Calculated properties

RPBE//rev-vdW-DF2 run on reaction Sc(Me-amd)3(g) + SiH3Cl(g) → ScSi(s) + 3 C2H4(g) + 6 HCN(g) + 11/2 H2(g) + HCl(g), Me-amd: N,N'-dimethylacetamidinate (remark: this method missed its lab check, putting depositions too far uphill) finished: reaction energy without zero-point or thermal corrections = 12.62 eV, free energy of reaction, ΔG_r, at 200 °C and a partial pressure of 1 bar for each gas = 1.81 eV, free energy of reaction, ΔG_r, at 300 °C and a partial pressure of 1 bar for each gas = -0.09 eV, free energy of reaction, ΔG_r, at 400 °C and a partial pressure of 1 bar for each gas = -1.99 eV
rev-vdW-DF2 run on reaction Ni(CH2CHCH2)2(g) + 17/2 O2(g) → Ni(s) + 6 CO2(g) + 5 H2O(g) (remark: this method missed its lab check, putting depositions too far uphill) finished: reaction energy without zero-point or thermal corrections = -36.64 eV, free energy of reaction, ΔG_r, at 200 °C and a partial pressure of 1 bar for each gas = -37.09 eV, free energy of reaction, ΔG_r, at 300 °C and a partial pressure of 1 bar for each gas = -37.24 eV, free energy of reaction, ΔG_r, at 400 °C and a partial pressure of 1 bar for each gas = -37.39 eV
rev-vdW-DF2 run on balanced reaction 5 Ti(CH3)Cl3 + 21 SiH3Cl → Ti5Si3 + 18 SiH2Cl2 + 11 H2 + 5 CH4 (solid Ti5Si3, all other species gaseous) (remark: this method missed its lab check, putting depositions too far uphill) finished: reaction energy without zero-point or thermal corrections = -4.91 eV, free energy of reaction, ΔG_r, at 200 °C and a partial pressure of 1 bar for each gas = -7.82 eV, free energy of reaction, ΔG_r, at 300 °C and a partial pressure of 1 bar for each gas = -8.46 eV, free energy of reaction, ΔG_r, at 400 °C and a partial pressure of 1 bar for each gas = -9.10 eV
r2SCAN+rVV10//rev-vdW-DF2 run on reaction TaH3Cp2(g) + Si2H6(g) → TaSi2(s) + 2 CpH(g) + 7/2 H2(g) (remark: this method missed its lab check, putting depositions too far uphill) finished: reaction energy without zero-point or thermal corrections = -0.54 eV, free energy of reaction, ΔG_r, at 200 °C and a partial pressure of 1 bar for each gas = -2.64 eV, free energy of reaction, ΔG_r, at 300 °C and a partial pressure of 1 bar for each gas = -3.06 eV, free energy of reaction, ΔG_r, at 400 °C and a partial pressure of 1 bar for each gas = -3.48 eV
rev-vdW-DF2 run on the reaction Hf(CH3)2Cp2(g) + 2 SiH2Cl2(g) → HfSi(s) + 2 CpH(g) + SiHCl3(g) + 1/2 C2H4(g) + CH4(g) + HCl(g) (remark: this method missed its lab check, putting depositions too far uphill) finished: reaction energy without zero-point or thermal corrections = 1.17 eV, free energy of reaction, ΔG_r, at 200 °C and a partial pressure of 1 bar for each gas = -0.36 eV, free energy of reaction, ΔG_r, at 300 °C and a partial pressure of 1 bar for each gas = -0.69 eV, free energy of reaction, ΔG_r, at 400 °C and a partial pressure of 1 bar for each gas = -1.00 eV
r2SCAN+rVV10//rev-vdW-DF2 run on reaction Pt(CH3)2(cod)(g) + (CH3)3CNH2(g) → Pt(s) + CH3C(CH2)NH2(g) + 11/2 C2H4(g), cod: 1,5-cyclooctadiene (remark: this method missed its lab check, putting depositions too far uphill) finished: reaction energy without zero-point or thermal corrections = 4.07 eV, free energy of reaction, ΔG_r, at 200 °C and a partial pressure of 1 bar for each gas = -0.05 eV, free energy of reaction, ΔG_r, at 300 °C and a partial pressure of 1 bar for each gas = -0.83 eV, free energy of reaction, ΔG_r, at 400 °C and a partial pressure of 1 bar for each gas = -1.60 eV
RPBE//rev-vdW-DF2 run on reaction RhCp(CO)2(g) + 11/12 O3(g) → Rh(s) + 3/4 CpH(g) + 5/4 CO2(g) + 2 CO(g) + 1/4 H2O(g) (remark: this method missed its lab check, putting depositions too far uphill) finished: reaction energy without zero-point or thermal corrections = -5.60 eV, free energy of reaction, ΔG_r, at 200 °C and a partial pressure of 1 bar for each gas = -7.22 eV, free energy of reaction, ΔG_r, at 300 °C and a partial pressure of 1 bar for each gas = -7.54 eV, free energy of reaction, ΔG_r, at 400 °C and a partial pressure of 1 bar for each gas = -7.85 eV
r2SCAN+rVV10//rev-vdW-DF2 run on the reaction Ru(cymene)(chd)(g) → Ru(s) + cymene(g) + C6H6(g) + H2(g), chd: 1,3-cyclohexadiene, cymene: p-cymene (remark: this method missed its lab check, putting depositions too far uphill) finished: reaction energy without zero-point or thermal corrections = -0.75 eV, free energy of reaction, ΔG_r, at 200 °C and a partial pressure of 1 bar for each gas = -2.47 eV, free energy of reaction, ΔG_r, at 300 °C and a partial pressure of 1 bar for each gas = -2.78 eV, free energy of reaction, ΔG_r, at 400 °C and a partial pressure of 1 bar for each gas = -3.09 eV
optB88-vdW//rev-vdW-DF2 run on the reaction TiCpCl3(g) + 7 SiH2I2(g) → TiSi2(s) + CpH(g) + 7/2 SiI4(g) + 3/2 SiCl2(g) + 13/2 H2(g) (remark: this method missed its lab check, putting depositions too far uphill) finished: reaction energy without zero-point or thermal corrections = 2.99 eV, free energy of reaction, ΔG_r, at 200 °C and a partial pressure of 1 bar for each gas = 0.76 eV, free energy of reaction, ΔG_r, at 300 °C and a partial pressure of 1 bar for each gas = 0.35 eV, free energy of reaction, ΔG_r, at 400 °C and a partial pressure of 1 bar for each gas = -0.07 eV
r2SCAN+rVV10//rev-vdW-DF2 run on reaction Ir(EtCp)(chd)(g) + 7/2 N2H4(g) → Ir(s) + C6H6(g) + 7 HCN(g) + 9 H2(g), chd: 1,3-cyclohexadiene (remark: this method missed its lab check, putting depositions too far uphill) finished: reaction energy without zero-point or thermal corrections = 9.30 eV, free energy of reaction, ΔG_r, at 200 °C and a partial pressure of 1 bar for each gas = -1.54 eV, free energy of reaction, ΔG_r, at 300 °C and a partial pressure of 1 bar for each gas = -3.29 eV, free energy of reaction, ΔG_r, at 400 °C and a partial pressure of 1 bar for each gas = -5.06 eV
RPBE//rev-vdW-DF2 run on reaction WCl5(g) + 5/2 H2(g) → W(s) + 5 HCl(g) (remark: this method missed its lab check, putting depositions too far uphill) finished: reaction energy without zero-point or thermal corrections = 0.53 eV, free energy of reaction, ΔG_r, at 200 °C and a partial pressure of 1 bar for each gas = -0.47 eV, free energy of reaction, ΔG_r, at 300 °C and a partial pressure of 1 bar for each gas = -0.68 eV, free energy of reaction, ΔG_r, at 400 °C and a partial pressure of 1 bar for each gas = -0.89 eV
rev-vdW-DF2 run on reaction 19 TaN(s) + Ta(N(CH3)2)5(g) → 4 Ta5N6(s) + 5/2 C(s) + 15/2 CH4(g) (remark: this method missed its lab check, putting depositions too far uphill) finished: reaction energy without zero-point or thermal corrections = -7.88 eV, free energy of reaction, ΔG_r, at 200 °C and a partial pressure of 1 bar for each gas = -13.00 eV, free energy of reaction, ΔG_r, at 300 °C and a partial pressure of 1 bar for each gas = -13.90 eV, free energy of reaction, ΔG_r, at 400 °C and a partial pressure of 1 bar for each gas = -14.78 eV
RPBE//rev-vdW-DF2 run on reaction Hf(N(CH3)2)3Cp(g) + 2 SiH4(g) → HfSi2(s) + 4 C2H4(g) + 3 HCN(g) + 6 H2(g) (remark: this method missed its lab check, putting depositions too far uphill) finished: reaction energy without zero-point or thermal corrections = 6.32 eV, free energy of reaction, ΔG_r, at 200 °C and a partial pressure of 1 bar for each gas = -1.37 eV, free energy of reaction, ΔG_r, at 300 °C and a partial pressure of 1 bar for each gas = -2.76 eV, free energy of reaction, ΔG_r, at 400 °C and a partial pressure of 1 bar for each gas = -4.16 eV
r2SCAN+rVV10//rev-vdW-DF2 run on reaction MoOCl4(g) + 3 SiH3CH3(g) → MoSi2(s) + SiCl4(g) + CO(g) + 5 H2(g) + 2 CH4(g) (remark: this method missed its lab check, putting depositions too far uphill) finished: reaction energy without zero-point or thermal corrections = -2.18 eV, free energy of reaction, ΔG_r, at 200 °C and a partial pressure of 1 bar for each gas = -4.98 eV, free energy of reaction, ΔG_r, at 300 °C and a partial pressure of 1 bar for each gas = -5.49 eV, free energy of reaction, ΔG_r, at 400 °C and a partial pressure of 1 bar for each gas = -6.01 eV
RPBE//rev-vdW-DF2 run on reaction CoCp2(g) + 10 HCOOH(g) → Co(s) + 20 CO(g) + 15 H2(g) (remark: this method missed its lab check, putting depositions too far uphill) finished: reaction energy without zero-point or thermal corrections = 19.45 eV, free energy of reaction, ΔG_r, at 200 °C and a partial pressure of 1 bar for each gas = -0.39 eV, free energy of reaction, ΔG_r, at 300 °C and a partial pressure of 1 bar for each gas = -3.71 eV, free energy of reaction, ΔG_r, at 400 °C and a partial pressure of 1 bar for each gas = -7.05 eV
r2SCAN+rVV10//rev-vdW-DF2 run on reaction 5 Ti(N(CH3)2)4(g) + 4 SiHCl3(g) → Ti5Si4(s) + 20 CH3NCH2(g) + 6 H2(g) + 12 HCl(g) (remark: this method missed its lab check, putting depositions too far uphill) finished: reaction energy without zero-point or thermal corrections = 38.20 eV, free energy of reaction, ΔG_r, at 200 °C and a partial pressure of 1 bar for each gas = 15.31 eV, free energy of reaction, ΔG_r, at 300 °C and a partial pressure of 1 bar for each gas = 11.25 eV, free energy of reaction, ΔG_r, at 400 °C and a partial pressure of 1 bar for each gas = 7.17 eV
RPBE//rev-vdW-DF2 run on ZrI4(g) + 4 SiH2I2(g) → ZrSi2(s) + 2 SiI2(g) + 8 HI(g) (remark: this method missed its lab check, putting depositions too far uphill) finished: reaction energy without zero-point or thermal corrections = 8.02 eV, free energy of reaction, ΔG_r, at 200 °C and a partial pressure of 1 bar for each gas = 4.57 eV, free energy of reaction, ΔG_r, at 300 °C and a partial pressure of 1 bar for each gas = 3.94 eV, free energy of reaction, ΔG_r, at 400 °C and a partial pressure of 1 bar for each gas = 3.31 eV
rev-vdW-DF2 run on reaction 2 Ni(CH2CHCH2)Cp(g) + 2 SiH3Cl(g) → Ni2Si(s) + 2 CpH(g) + 2 CH3CHCH2(g) + SiCl2(g) + H2(g) (remark: this method missed its lab check, putting depositions too far uphill) finished: reaction energy without zero-point or thermal corrections = -2.47 eV, free energy of reaction, ΔG_r, at 200 °C and a partial pressure of 1 bar for each gas = -3.78 eV, free energy of reaction, ΔG_r, at 300 °C and a partial pressure of 1 bar for each gas = -4.09 eV, free energy of reaction, ΔG_r, at 400 °C and a partial pressure of 1 bar for each gas = -4.39 eV
r2SCAN+rVV10//rev-vdW-DF2 run on reaction CoCp2(g) + 2 SiH3CH3(g) → CoSi2(s) + 6 C2H2(g) + 5 H2(g) (remark: this method missed its lab check, putting depositions too far uphill) finished: reaction energy without zero-point or thermal corrections = 13.52 eV, free energy of reaction, ΔG_r, at 200 °C and a partial pressure of 1 bar for each gas = 7.28 eV, free energy of reaction, ΔG_r, at 300 °C and a partial pressure of 1 bar for each gas = 6.17 eV, free energy of reaction, ΔG_r, at 400 °C and a partial pressure of 1 bar for each gas = 5.05 eV
optB88-vdW//rev-vdW-DF2 run on reaction 12 ScSi(s) + Sc(Me-amd)3(g) → 7 ScH2(s) + 6 ScN(s) + 12 SiC(s) + 13/2 H2(g), Me-amd: N,N'-dimethylacetamidinate (remark: this method missed its lab check, putting depositions too far uphill) finished: reaction energy without zero-point or thermal corrections = -21.29 eV, free energy of reaction, ΔG_r, at 200 °C and a partial pressure of 1 bar for each gas = -25.04 eV, free energy of reaction, ΔG_r, at 300 °C and a partial pressure of 1 bar for each gas = -25.20 eV, free energy of reaction, ΔG_r, at 400 °C and a partial pressure of 1 bar for each gas = -25.38 eV
RPBE//rev-vdW-DF2 run on reaction MoBr4(g) + NH3(g) → MoN(s) + 2 Br2(g) + 3/2 H2(g) (remark: this method missed its lab check, putting depositions too far uphill) finished: reaction energy without zero-point or thermal corrections = 3.30 eV, free energy of reaction, ΔG_r, at 200 °C and a partial pressure of 1 bar for each gas = 2.40 eV, free energy of reaction, ΔG_r, at 300 °C and a partial pressure of 1 bar for each gas = 2.28 eV, free energy of reaction, ΔG_r, at 400 °C and a partial pressure of 1 bar for each gas = 2.16 eV
RPBE//rev-vdW-DF2 run on reaction Cu(hfac)(cod)(g) + 3/8 Si2H6(g) → Cu(s) + 3/4 SiH3OC(CF3)(CHC(CF3)(O))(g) + 5/8 cyclo[CH2CHCHCH2CHCHCHCH](g) + 3/8 cyclo[CHCHCHCHCHCHCHCH](g) + 3/8 C2H4(g) + 1/2 CO(g) + 3/2 HF(g), cod: 1,5-cyclooctadiene, hfac: hexafluoroacetylacetonate (remark: this method missed its lab check, putting depositions too far uphill) finished: reaction energy without zero-point or thermal corrections = 0.69 eV, free energy of reaction, ΔG_r, at 200 °C and a partial pressure of 1 bar for each gas = -1.68 eV, free energy of reaction, ΔG_r, at 300 °C and a partial pressure of 1 bar for each gas = -2.13 eV, free energy of reaction, ΔG_r, at 400 °C and a partial pressure of 1 bar for each gas = -2.58 eV
RPBE//rev-vdW-DF2 run on reaction ScSi(s) + SiHCl3(g) → ScCl3(s) + 2 Si(s) + 1/2 H2(g) (remark: not checked against measurements) finished: reaction energy without zero-point or thermal corrections = -1.80 eV, free energy of reaction, ΔG_r, at 200 °C and a partial pressure of 1 bar for each gas = -1.21 eV, free energy of reaction, ΔG_r, at 300 °C and a partial pressure of 1 bar for each gas = -1.09 eV, free energy of reaction, ΔG_r, at 400 °C and a partial pressure of 1 bar for each gas = -0.98 eV
RPBE//rev-vdW-DF2 run on the reaction Ti(C6H6)2(g) + (CH3)2NNH2(g) → TiN(s) + 2 C6H6(g) + HN(CH3)2(g) + 1/2 H2(g) (remark: this method missed its lab check, putting depositions too far uphill) finished: reaction energy without zero-point or thermal corrections = -4.40 eV, free energy of reaction, ΔG_r, at 200 °C and a partial pressure of 1 bar for each gas = -5.45 eV, free energy of reaction, ΔG_r, at 300 °C and a partial pressure of 1 bar for each gas = -5.64 eV, free energy of reaction, ΔG_r, at 400 °C and a partial pressure of 1 bar for each gas = -5.83 eV
r2SCAN+rVV10//rev-vdW-DF2 run on reaction 1/2 [Al(N(CH3)2)3]2(g) + Ni(CH2CHCH2)2(g) → NiAl(s) + 3 CH3NCH2(g) + 2 C2H2(g) + 3/2 H2(g) + 2 CH3(g) (remark: this method missed its lab check, putting depositions too far uphill) finished: reaction energy without zero-point or thermal corrections = 10.91 eV, free energy of reaction, ΔG_r, at 200 °C and a partial pressure of 1 bar for each gas = 4.64 eV, free energy of reaction, ΔG_r, at 300 °C and a partial pressure of 1 bar for each gas = 3.53 eV, free energy of reaction, ΔG_r, at 400 °C and a partial pressure of 1 bar for each gas = 2.42 eV
rev-vdW-DF2 run on reaction 3 HfBr4(g) + 9/2 (CH3)2NNH2(g) → Hf3N4(s) + 9/2 CH3NCH2(g) + 12 HBr(g) + 1/2 NH3(g) (remark: this method missed its lab check, putting depositions too far uphill) finished: reaction energy without zero-point or thermal corrections = 6.64 eV, free energy of reaction, ΔG_r, at 200 °C and a partial pressure of 1 bar for each gas = -1.19 eV, free energy of reaction, ΔG_r, at 300 °C and a partial pressure of 1 bar for each gas = -2.45 eV, free energy of reaction, ΔG_r, at 400 °C and a partial pressure of 1 bar for each gas = -3.71 eV
r2SCAN+rVV10//rev-vdW-DF2 run on reaction 2 Mo(C6H6)2(g) + (CH3)3CNH2(g) → Mo2N(s) + 5/2 C6H6(g) + CH3C(CH2)CH3(g) + 3 CH2CCH2(g) (remark: this method missed its lab check, putting depositions too far uphill) finished: reaction energy without zero-point or thermal corrections = 2.44 eV, free energy of reaction, ΔG_r, at 200 °C and a partial pressure of 1 bar for each gas = -1.11 eV, free energy of reaction, ΔG_r, at 300 °C and a partial pressure of 1 bar for each gas = -1.77 eV, free energy of reaction, ΔG_r, at 400 °C and a partial pressure of 1 bar for each gas = -2.43 eV
optB88-vdW//rev-vdW-DF2 run on process that consumes Co(CO)4(g) and 2 SiH3Cl(g) to deposit CoSi(s) and evolve SiCl2(g), 4 CO(g) and 3 H2(g) (remark: this method missed its lab check, putting depositions too far uphill) finished: reaction energy without zero-point or thermal corrections = 2.48 eV, free energy of reaction, ΔG_r, at 200 °C and a partial pressure of 1 bar for each gas = -0.79 eV, free energy of reaction, ΔG_r, at 300 °C and a partial pressure of 1 bar for each gas = -1.41 eV, free energy of reaction, ΔG_r, at 400 °C and a partial pressure of 1 bar for each gas = -2.02 eV
r2SCAN+rVV10//rev-vdW-DF2 run on reaction Hf(N(CH3)2)4(g) + 9/2 (CH3)3CNH2(g) → HfN(s) + CH3C(CH2)CH3(g) + 4 CH3NCH2(g) + 7/2 HCN(g) + 21/2 CH4(g) (remark: this method missed its lab check, putting depositions too far uphill) finished: reaction energy without zero-point or thermal corrections = 7.47 eV, free energy of reaction, ΔG_r, at 200 °C and a partial pressure of 1 bar for each gas = -3.40 eV, free energy of reaction, ΔG_r, at 300 °C and a partial pressure of 1 bar for each gas = -5.36 eV, free energy of reaction, ΔG_r, at 400 °C and a partial pressure of 1 bar for each gas = -7.30 eV
r2SCAN+rVV10//rev-vdW-DF2 run on reaction 151/5 CuAl(s) + Cu(hfac)(cod)(g) → 52/15 Cu9Al4(s) + 2/3 Al2O3(s) + 13/4 Al4C3(s) + 2 AlF3(s) + 13/4 CH4(g), cod: 1,5-cyclooctadiene, hfac: hexafluoroacetylacetonate (remark: this method missed its lab check, putting depositions too far uphill) finished: reaction energy without zero-point or thermal corrections = -30.35 eV, free energy of reaction, ΔG_r, at 200 °C and a partial pressure of 1 bar for each gas = -31.41 eV, free energy of reaction, ΔG_r, at 300 °C and a partial pressure of 1 bar for each gas = -31.51 eV, free energy of reaction, ΔG_r, at 400 °C and a partial pressure of 1 bar for each gas = -31.64 eV
rev-vdW-DF2 run on reaction 5 MoH2Cp2(g) + 3 SiCl4(g) + 28/3 H2(g) → Mo5Si3(s) + 50/3 CH3CCH(g) + 12 HCl(g) (remark: this method missed its lab check, putting depositions too far uphill) finished: reaction energy without zero-point or thermal corrections = 27.43 eV, free energy of reaction, ΔG_r, at 200 °C and a partial pressure of 1 bar for each gas = 16.00 eV, free energy of reaction, ΔG_r, at 300 °C and a partial pressure of 1 bar for each gas = 13.56 eV, free energy of reaction, ΔG_r, at 400 °C and a partial pressure of 1 bar for each gas = 11.16 eV
optB88-vdW//rev-vdW-DF2 run on reaction 2 Ti(C6H6)2(g) + 1/2 Si2Cl6(g) → TiSi(s) + TiCl3(g) + 2 C6H6(g) + 6 C2H2(g) (remark: this method missed its lab check, putting depositions too far uphill) finished: reaction energy without zero-point or thermal corrections = 12.05 eV, free energy of reaction, ΔG_r, at 200 °C and a partial pressure of 1 bar for each gas = 6.20 eV, free energy of reaction, ΔG_r, at 300 °C and a partial pressure of 1 bar for each gas = 5.09 eV, free energy of reaction, ΔG_r, at 400 °C and a partial pressure of 1 bar for each gas = 3.98 eV